First-principles data

* orthorhombic CaGe₂O₅: HSE06 computed band-gap energy 4.88 eV
* Y2TeSe2 (Immm), (011) surface: r2SCAN+rVV10 E_surf 0.47 J/m2
* Cu₂MgGeSe₄ (Pmn2₁, #31): HSE06 computed minimum direct energy gap 1.40 eV, computed energy gap including spin-orbit interaction 1.35 eV, calculated density 4.88 g/cc, energy above the convex hull of competing phases -4 meV per atom
* NaNdTi₂O₆ (Pmc2₁, #26): r²SCAN E_form -3.33 eV per atom
* ordered Cd₀.₂Zn₀.₈Te₀.₈S₀.₂ (Imm2, #44): DD-RSH-CAM with spin-orbit coupling computed band-gap energy 2.21 eV
* SiSeS (P2₁/c, #14), Alᵢ defect: the study of a defect (r2SCAN+rVV10, against HSE06's band edges) defect formation energy E_f (E_F at midgap, most favorable chemical potentials) 2.69 eV, ΔE_f of the interstitial (E_F at mid-gap, μ of the pure element) 1.23 eV
* LaGd7Ga8O24 (Cm): r²SCAN mean atomic volume 11.3 Å^3/atom
* Sm5Bi4Te (I4/m): r2SCAN+rVV10 mean atomic volume 32.2 Å^3/atom
* CoAl₅ (I4/mcm, #140): PBEsol bulk modulus B_0 108 GPa
* CdZn4Te4Se (Imm2), Al on Zn's site: derived from HSE06, and from a hydrogen-like model (on r2SCAN+rVV10's band mass), and from the study of a defect (r2SCAN+rVV10, against HSE06's band edges) formation energy of the ionised aluminum dopant for a Fermi level at the conduction band edge 1.27 eV
* (101) Zr₆Nb₆C₁₁ surface (C2/m, #12): r²SCAN work function φ 3.51 eV
* (10-1) ordered Sr₀.₅Ca₀.₅O₂ surface (C2, #5): the study of adsorption in HSE06 (starting from r2SCAN's structures) energy of fluorine adsorption with the Heyd–Scuseria–Ernzerhof (HSE06) functional 0.78 eV